Simulation summary

1. NbSe2 (P6_3/mmc, hexagonal): PBE+D3(BJ) ρλ along the c-axis 27.67 10⁻¹⁶ Ω m²